DFT results

TaWMoN₃ (space group P3m1), neutral N vacancy (next to 3 Ta and 3 W), 24-atom supercell, referenced to the pure elements / PBEsol (remark: doubtful: it includes the strain energy of another functional's geometry) / E_form: 2.4 eV
HfZrNi₂Sn₂ (space group R3m), neutral Zr-on-Ni antisite (next to 1 Hf, 4 Sn and 3 Zr), supercell size: 24 atoms / LDA / mean outward NN displacement Δr around the defect: 0.154 Å / greatest distance moved by any host atom: 0.210 Å
L12 NbRu₃ (111), 9.0 Å thick / PBEsol / workfunction: 4.8 eV
TaNbN (space group P31m), neutral Nb-on-Ta antisite, supercell size: 27 atoms / PBE / mean outward NN displacement Δr around the defect: 0.008 Å / greatest distance moved by any host atom: 0.014 Å
Cu₃Sb, (100) surface slab, ~9 Å thick, outermost Cu replaced by Ag / optB88-vdW / workfunction: 4.6 eV
C49 TiSi₂ (001) (space group Cmcm), 7.1 Å thick / PBE / workfunction: 4.4 eV [expt.: TiSi2 (Fddd): work function 3.95 eV]
HfNbN₂ (space group C2/m) / PBE / cell parameter a: 12.24 Å / lattice constant b: 3.066 Å / lattice constant c: 5.321 Å / ρ: 11.05 g/cc / mean NN distance: 2.231 Å / β (conventional cell): 115.7 °
NaAu2 (space group Fd-3m), In substituting for Au, 1 in 16 / PBE / cell parameter a: 7.967 Å / average distance from the dopant site to its 6 nearest neighbors: 2.801 Å / change in average atomic volume: 1.170 %
W (space group Im-3m), (111) surface, 4.6 Å film / EAM (force field) / surface energy σ: 3.3 J/m² [expt.: W (Im-3m): mean surface energy 2.9 J/m² (crystal-vapour)]
Li6PtPb2 (space group P-62m) / LDA (remark: doubtful) / density of electronic states g(E) within roughly 0.4 eV on either side of the Fermi level: 0.249 states/eV per atom
A15 V₃Si (space group Pm3̄n), neutral Si-on-vanadium antisite, supercell size: 32 atoms / PBEsol / density of electronic states g(E) within roughly 0.4 eV on either side of the Fermi level: 1.049 states/eV per atom
WMoS₂Te₂ (space group P3m1), P replacing S (next to 3 W), doped with 25% phosphorus / HSE06 / calculated energy gap between occupied and unoccupied states: 0.000 eV
NbSbF (112̄0) (space group R3m), 7.6 Å thick / PBE (remark: doubtful: it includes the strain energy of another functional's geometry) / surface energy σ: 0.2 J/m²
Sn5Sb (space group Cm) / PBE / cell parameter a: 6.734 Å / lattice constant b: 6.044 Å / lattice constant c: 8.723 Å / ρ: 6.896 g/cc / mean NN distance: 3.079 Å / β (conventional cell): 104.0 °
TiW2 (space group C2/m), (100) surface, 7.8 Å film / PBE / surface energy σ: 2.9 J/m²
CsI₃ (space group Pnma) / HSE06@PBE / calculated energy gap between occupied and unoccupied states: 2.714 eV
TiAsI (space group P3m1) / rev-vdW-DF2 / cell parameter a: 3.742 Å / lattice constant c: 6.242 Å / ρ: 5.479 g/cc / mean NN distance: 2.634 Å / avg. interlayer spacing: 6.242 Å
TiSnSe₄ (space group Imma) / PBEsol / formation energy from the elements: -0.7 eV atom⁻¹
In₂Al₂As₂SbP (space group Pm) / PET-MAD-S 1.6+D3(BJ) (machine-learned potential) / formation energy from the elements: -0.4 eV atom⁻¹
Y₇InO₁₂ (space group Pm) / revTPSS (remark: doubtful: it includes the strain energy of another functional's geometry) / mixing energy relative to Y₂O₃ and In₂O₃ in the P21/m structure: 14.85 meV per atom
Pd₆Bi₃SbSe₄ (space group Cm) / PET-OMAD-S (machine-learned potential) / polycrystalline transverse sound velocity: 1.250 km s⁻¹ / θD from elastic constants: 152.7 K
cassiterite (SnO₂), neutral Sn vacancy, supercell size: 24 atoms / PBEsol / total spin moment per cell: 3.975 μB / maximum spin magnetic moment on a single atom: 0.611 μB
BiSbTe3 (space group C2/m), sheet, 2 layers / PBE+D3(BJ) / ionization energy: 4.8 eV
Sr₂MnO₄ (space group I4/mmm) / PBE / maximum spin magnetic moment on a single atom: 2.525 μB [expt.: ordered moment 2.42 μB (K2NiF4 type, for Mn, along c, neutron diffraction)]